Crystal & Symmetry & Case & Method & Remark & Result \\
\hline
freestanding rutile-type SnO2 (P42/mnm) nanosheet with (100) faces and a thickness of 6 cation layers & - & 2×1 supercell, 3 HF adsorbed on each surface per 30 Å² cell & r²SCAN+rVV10 & not checked against measurements & effective CN in cation plane 1, numbered from the surface inward and averaged over both faces 5.9; effective CN in cation plane 2, numbered from the surface inward and averaged over both faces 6.0; effective CN in cation plane 3, numbered from the surface inward and averaged over both faces 6.0 \\
H-covered Ge(001)-2×1 & - & reaction Si3H8(g) + H* → Si2H5* + SiH4(g) (exchange with a surface group; the molecule's Si atom gives one of its own H atoms to the leaving group, and takes the surface's) at a surface Ge atom, 2.56 nm² cell & transition-state theory on ωB97M-V//r²SCAN+rVV10 with a CCSD(T) cluster correction & not checked against measurements & decadic logarithm of the rate per available site in 1/s, from the gas phase over the barrier, at 1 Torr and 300 °C -11.3; decadic logarithm of the rate per available site in 1/s, from the gas phase over the barrier, at 1 Torr and 400 °C -9.4; decadic logarithm of the rate per available site in 1/s, from the gas phase over the barrier, at 1 Torr and 500 °C -7.9; log10 of the surface reaction rate constant in s⁻¹, starting from the adsorbed state, at 300 °C -4.3; log10 of the surface reaction rate constant in s⁻¹, starting from the adsorbed state, at 400 °C -1.7; log10 of the surface reaction rate constant in s⁻¹, starting from the adsorbed state, at 500 °C 0.2 \\
gas-phase reaction of RhCl(CO)2 with HBr giving the oxidative-addition product RhHBrCl(CO)2 & - & - & PBE0-D3(BJ)//ωB97X-D3(BJ) & the same calculation in ωB97M-V missed its lab check on transition metals' reaction enthalpies & ΔH of reaction at 298 K -50.0 kJ mol⁻¹ \\
surface dissociation step RuCl2(CO)3* + * → RuCl(CO)3* + Cl* on Al/Ru-terminated RuAl(110) & - & - & rev-vdW-DF2 & this method puts whole depositions too far uphill & reaction energy for separately adsorbed reactants and products -0.77 eV \\
α-quartz silica & P3221, No. 154 & F–Al complex (F_i–Al_Si), M_tot = 0 μ_B at q = 0, M_tot = 1 μ_B at q = -1 & HSE06 hybrid DFT & the same atoms are lower as another defect; a lower electronic state was found; such energies were too low in their lab check & vertical emission energy for radiative electron capture at charge state 0 0.55 eV; E_abs for hole photoemission to the valence band from q = 0 (vertical) 7.27 eV \\
InAlP2 & P-4m2, No. 115 & substitutional C impurity at the Al site (C_Al), dopant-favourable growth limit, (Δμ_C, Δμ_Al) = (0, -1.49) eV with respect to the elements & r²SCAN with HSE06 band edges & not checked against measurements & ΔEf(q = +1) with the Fermi energy at the VBM 2.96 eV; ΔEf(q = 0) with the Fermi energy at the VBM 4.21 eV; ΔEf(q = -1) with the Fermi energy at the VBM 5.74 eV; ΔEf(q = -2) with the Fermi energy at the VBM 8.18 eV; defect formation enthalpy with the Fermi energy at midgap 4.09 eV \\
3C-silicon carbide & F-43m, No. 216 & substitutional Sc impurity at the Si site (Sc_Si), M_tot = 0 μ_B at q = +1, M_tot = 1 μ_B at q = 0 & r2SCAN meta-GGA & the spin is unsure; may be a broken-symmetry spin state; one charge would lose its carrier to a band; such values missed their lab check & accepting-mode phonon energy ħΩ for charge state +1, along the +1/0 configuration coordinate 33 meV; reorganization energy in charge state 0, from the optimized geometry of charge state +1 0.24 eV; electron–phonon coupling strength (Huang–Rhys factor) in charge state 0, from the geometry of charge state +1 4.2; accepting-mode phonon energy ħΩ for charge state 0, along the +1/0 configuration coordinate 44 meV; PL band width W(0 K) for electron capture by the +1 state 0.26 eV \\
initially bare Si(100), with buckled dimers (p(2×2)), after adding 13.5 F per nm² & - & one impact of a neutral 5 eV F atom, incident along the normal, aimed at a point 0.1 Å from the highest Si atom, on a line that passes 1.30 Å from F 0.8 Å above the top and 1.50 Å from F 0.6 Å above the top, slab at 0 K, depths below the host's highest atom, negative above it & r²SCAN molecular dynamics & the total energy wasn't well conserved; one trajectory, not a mean & potential energy gained by the system at time 1.2 fs -0.34 eV; potential energy gained by the system at time 9.8 fs -0.40 eV; potential energy gained by the system at time 18.3 fs -0.11 eV; potential energy gained by the system at time 28.9 fs 0.55 eV; potential energy gained by the system at time 30.4 fs 0.50 eV; potential energy gained by the system at time 41.3 fs -0.60 eV \\
Pt(111) with one fcc-bound O atom per four top-layer Pt atoms (2×2 periodicity) & - & C atom (in C9H9O3Ru; bonded to 3 H and C) of the adsorbed product of the step Ru(dmbd)(CO)3 → C9H9O3Ru* + H* (Ru(dmbd)(CO)3 dissociates at a C-H bond of one of the diene's methyls; dmbd = 2,3-dimethylbutadiene), adsorbed at an areal density of 0.94/nm² & RPBE ΔSCF on r²SCAN+rVV10 geometries & its lab check passed, but had no case like this; the program warned about the relaxation's electronic state; the product may have lower forms & C 1s core-level binding energy relative to EF (calibrated against one experimental peak) 284.26 eV \\
NiF2 (bulk) & P42/mnm & etch reaction NiF2(s) + 2 HCOOH(g) → Ni(HCOO)2(g) + 2 HF(g) & HSE06-D3(BJ)//r²SCAN+rVV10 & only r2SCAN+rVV10 has a lab check's verdict; another spin state is close in energy & overall reaction energy per removed atom 2.48 eV \\
gaseous Hhfac & - & name: hexafluoroacetylacetone (enol) & G0W0@ωB97X-D3(BJ)//ωB97X-D3(BJ) & not checked against measurements & vertical ionization energy from occupied level 21 (counted from the HOMO, degenerate levels as one) 33.4 eV; vertical ionization energy from occupied level 22 (counted from the HOMO, degenerate levels as one) 34.5 eV; vertical ionization energy from occupied level 23 (counted from the HOMO, degenerate levels as one) 38.7 eV \\
non-crystalline Ga-Zn oxide of metal composition Ga:Zn = 2:1 & - & Zn atom (bonded to 4 O; 3.07 Å from the defect) at interstitial H (charge -1; as a hydroxyl; nearest metals Ga at 2.4 Å, Zn at 2.5 Å, Zn at 3.1 Å, Ga at 3.1 Å and Zn at 3.2 Å) & LAK on r²SCAN geometries & such values missed their lab check; a learned potential made the glass; it may ionize in a larger cell; metals trap two of the electrons; the sign means little, as η is near 1 & C_Q(⁶⁷Zn) 23.8 MHz \\
ferroelectric LiNbO3 & R3c & Re on Li's site & DD-RSH-CAM & spin-orbit coupling matters here, and is left out; less sure for a partly filled d or f shell; a charge may not be stable & (5+/4+) CTL above the VBM 2.84 eV; (5+/4+) CTL below the CBM 3.35 eV; (4+/3+) CTL above the VBM 3.05 eV; (4+/3+) CTL below the CBM 3.14 eV \\
surface-hydroxylated (0001) α-Al2O3 (areal density of bridging OH = 15.3 nm⁻²) & - & C atom (in C2H5Ga; bonded to 3 H and C) of the adsorbed product of the step O-H* + O-GaEt2* → (O)2GaEt* + C2H6 (earlier: GaEt3 binds at O-H and loses Et as C2H6), adsorbed at an areal density of 0.73/nm² & r²SCAN on r²SCAN+rVV10 geometries & the product may have lower forms & ground-state q_Bader(C) 0.03 e; q_Bader(C) with the core hole (hole charge included) -1.10 e; increase in the adsorbate's Bader electron population with the core hole (an overestimate of the charge transfer) 0.12 \\
amorphous In-Zn oxide (In:Zn = 1:5) & - & Zn atom (neighbours O at 1.94, 2.01 and 2.04 Å; H at 1.66 Å; nearest metal Zn at 2.73 Å; 1.66 Å from the defect) at an O vacancy holding two H (charge 0; as two H on metals; the missing O was bonded to 4 Zn; nearest metals Zn at 1.9 Å, Zn at 1.9 Å, Zn at 2.3 Å, Zn at 2.4 Å and Zn at 3.1 Å) & HSE06 on r²SCAN geometries & such values missed their lab check; a learned potential made the glass & C_Q(⁶⁷Zn) 9.8 MHz; quadrupolar asymmetry parameter ηQ 0.84 \\
Al3Zr & I4/mmm & free-standing 1.08 nm thick (001) film, D023 structure, 7 atomic layers, both faces Al-terminated and cut 2.14 Å above the next Al/Zr layer & PBEsol on rescaled r²SCAN geometries & not checked against measurements & formation energy per atom relative to the bulk compound at 0 K (chemical potential of excess atoms taken from aluminum metal) 0.281 eV atom⁻¹; E_excess/A_nominal at 0 K (surplus atoms vs. metallic Al) 1.42 J/m2 \\